β-Si₃N₄ [P6₃/m], point defect Pt_Si, charge -4, Pt relaxed off the site, no free-carrier scattering, 1e20 defects/cm³ by PBEsol (partly with r2SCAN force constants) + T-matrix and Boltzmann transport (remark: the same calculation in r2SCAN missed its lab check on dopants that give free carriers; the defect's scattering is probably a little low; this method makes the pure crystal's conductivity far too high) → mean phonon-defect scattering rate (2 THz) 96 ns⁻¹, mean phonon-defect scattering rate (3 THz) 350 ns⁻¹, mean phonon-defect scattering rate (4 THz) 310 ns⁻¹, mean phonon-defect scattering rate (6 THz) 200 ns⁻¹, mean phonon-defect scattering rate (8 THz) 240 ns⁻¹, mean phonon-defect scattering rate (12 THz) 240 ns⁻¹
monoclinic Ga₂O₃, point defect Cu_Ga, octahedral Ga site, neutral, 2 unpaired electrons, 1e20 defects/cm³ by HSE06 (partly with r2SCAN force constants) + T-matrix and Boltzmann transport (remark: the same calculation in r2SCAN missed its lab check; leaves out scattering by the defect's spin or reorientation) → mean phonon-defect scattering rate (1.5 THz) 0.25 ns⁻¹, mean phonon-defect scattering rate (2 THz) 0.78 ns⁻¹, mean phonon-defect scattering rate (3 THz) 3.2 ns⁻¹, mean phonon-defect scattering rate (4 THz) 20 ns⁻¹, mean phonon-defect scattering rate (6 THz) 25 ns⁻¹
alpha-Al2O3 [R-3c], interstitial C, charge +4, no free-carrier scattering, 1e20 defects/cm³ by r2SCAN + T-matrix and Boltzmann transport (remark: this method missed its lab check on dopants that give free carriers; the defect's scattering is probably a little low) → mean phonon-defect scattering rate (2 THz) 1.4 ns⁻¹, mean phonon-defect scattering rate (3 THz) 6.6 ns⁻¹, mean phonon-defect scattering rate (4 THz) 25 ns⁻¹, mean phonon-defect scattering rate (6 THz) 260 ns⁻¹, mean phonon-defect scattering rate (8 THz) 290 ns⁻¹, mean phonon-defect scattering rate (12 THz) 300 ns⁻¹
zinc-blende GaP [F-43m], Zr on Ga's site, charge +1, no free-carrier scattering, 1e20 defects/cm³ by PBEsol (partly with r2SCAN force constants) + T-matrix and Boltzmann transport (remark: the same calculation in r2SCAN missed its lab check on dopants that give free carriers; the defect's scattering is probably a little low; from a small supercell, whose images affect the defect strongly) → mean phonon-defect scattering rate (0.5 THz) 0.056 ns⁻¹, mean phonon-defect scattering rate (1 THz) 1.1 ns⁻¹, mean phonon-defect scattering rate (1.5 THz) 9.5 ns⁻¹, mean phonon-defect scattering rate (2 THz) 100 ns⁻¹, mean phonon-defect scattering rate (3 THz) 66 ns⁻¹
zincblende BAs, point defect W_B, charge -1, W relaxed off the site, like an interstitial beside a vacancy, no free-carrier scattering, 1e20 defects/cm³ by r2SCAN + T-matrix and Boltzmann transport (remark: this method missed its lab check on dopants that give free carriers; rough, as its electronic state depends on the k-points) → mean phonon-defect scattering rate (1.5 THz) 5.8 ns⁻¹, mean phonon-defect scattering rate (2 THz) 110 ns⁻¹, mean phonon-defect scattering rate (3 THz) 260 ns⁻¹, mean phonon-defect scattering rate (4 THz) 200 ns⁻¹, mean phonon-defect scattering rate (6 THz) 160 ns⁻¹, mean phonon-defect scattering rate (8 THz) 140 ns⁻¹
monoclinic HfO2 [P21/c], Fe on Hf's site, charge -1, 5 unpaired electrons, no free-carrier scattering, 1e20 defects/cm³ by r2SCAN + T-matrix and Boltzmann transport (remark: this method missed its lab check on dopants that give free carriers; the defect's scattering is probably a little low; leaves out scattering by the defect's spin or reorientation; the host's anharmonic force constants fit less well than usual) → mean phonon-defect scattering rate (1.5 THz) 3.3 ns⁻¹, mean phonon-defect scattering rate (2 THz) 12 ns⁻¹, mean phonon-defect scattering rate (3 THz) 31 ns⁻¹, mean phonon-defect scattering rate (4 THz) 36 ns⁻¹, mean phonon-defect scattering rate (6 THz) 41 ns⁻¹, mean phonon-defect scattering rate (8 THz) 76 ns⁻¹
C [Fd-3m], interstitial Li, charge +1, no free-carrier scattering, 1e20 defects/cm³ by r2SCAN + T-matrix and Boltzmann transport (remark: this method missed its lab check on dopants that give free carriers) → mean phonon-defect scattering rate (4 THz) 0.051 ns⁻¹, mean phonon-defect scattering rate (6 THz) 0.27 ns⁻¹, mean phonon-defect scattering rate (8 THz) 0.93 ns⁻¹, mean phonon-defect scattering rate (12 THz) 6.0 ns⁻¹, mean phonon-defect scattering rate (16 THz) 28 ns⁻¹, mean phonon-defect scattering rate (24 THz) 86 ns⁻¹
zincblende AlP, point defect Si_P, charge -1, no free-carrier scattering, 1e20 defects/cm³ by PBEsol (partly with r2SCAN force constants) + T-matrix and Boltzmann transport (remark: the same calculation in r2SCAN missed its lab check on dopants that give free carriers; the defect's scattering is probably a little low; the change in the bonds probably reaches beyond the atoms calculated) → mean phonon-defect scattering rate (1 THz) 0.025 ns⁻¹, mean phonon-defect scattering rate (1.5 THz) 0.14 ns⁻¹, mean phonon-defect scattering rate (2 THz) 0.53 ns⁻¹, mean phonon-defect scattering rate (3 THz) 11 ns⁻¹, mean phonon-defect scattering rate (4 THz) 47 ns⁻¹, mean phonon-defect scattering rate (6 THz) 34 ns⁻¹